Computed values

compound	symmetry	case	method	remark	result
trigonal tantalum carbide Ta$_{2}$C(11-20) surface	P-31m	t$_{film}$ = 10.7 Å	GGA-PBEsol	-	D(E) averaged from about 0.2 eV below to about 0.2 eV above E$_{F}$ 0.727 states/eV per atom
orthorhombic barium gallium oxide Ba$_{4}$GaO	Pmn2$_{1}$	-	r²SCAN	-	formation energy per atom -1.04 eV atom⁻¹
trigonal strontium cadmium oxide Sr$_{2}$CdO$_{3}$	P-3m1	-	sX-LDA	-	computed smallest direct gap 3.650 eV
MgAl2S4	I-42m	-	LDA	-	formation energy per atom -1.28 eV atom⁻¹
Au-Pd-In-Sn compound AuPd$_{2}$InSn$_{2}$	-	slab model of the (10-10) surface, film thickness ~12 Å, plane indexed on the ordered lattice, Bi replacing the outermost Sn atoms	HSE	-	vacuum work function 4.15 eV
rhombohedral manganese cobalt telluride MnCo$_{4}$Te$_{6}$	R-3	-	HSE	not the ground state	D(E) averaged from about 0.4 eV below to about 0.4 eV above E$_{F}$ 0.327 states/eV per atom; spin polarization around the Fermi energy 43.97 %; maximum local spin moment 4.209 μB
hexagonal Ru-Ni compound Ru$_{5}$Ni$_{3}$	P-6m2	Ag at the Ru position (site 2 of 3), 5% Ag doping	GGA-PBEsol	-	D(E) averaged from about 0.4 eV below to about 0.4 eV above E$_{F}$ 1.252 states/eV per atom
Ti2CN	P-1	-	r²SCAN	-	D(E) averaged from about 0.4 eV below to about 0.4 eV above E$_{F}$ 0.309 states/eV per atom
MgIn2Po4	I-42m	(101) surface, 17.1 Å film	HSE	-	computed smallest direct gap 0.919 eV
Cd2SiO4	Fddd	(001) surface, 11.8 Å film	HSE	-	E$_{vac}$ − E$_{CBM}$ 4.78 eV
HfSnPtS6	P3m1	neutral Hf-on-Sn antisite, 36-atom cell, from the pure elements	rVV10	-	E$_{form}$ -3.05 eV
zinc-blende CdS	F-43m	As at the S position, substitution level 1/16	LDA	-	ΔE$_{sub}$ 2.75 eV
trigonal NbW$_{3}$S$_{7}$Se	P3m1	-	r²SCAN+D3(BJ)	-	unit-cell parameter a 3.224 Å; c 24.71 Å
tetragonal barium lanthanum copper oxide BaLaCuO$_{4}$	I4mm	neutral O vacancy (next to 1 Cu and 1 La), 35-atom supercell, referenced to the pure elements	SOGGA	doubtful: it includes the strain energy of another functional's geometry	E$_{form}$ 1.87 eV
cubic vanadium chromium iridium silicide VCrIrSi	F-43m	-	SOGGA	-	formation energy per atom -0.54 eV atom⁻¹
Mg3Y3Au2Cu	P-62m	-	PET-OMAD-S (machine-learned potential)	without LO-TO splitting	highest phonon wavenumber at q = 0 (without LO–TO splitting) 254 cm-1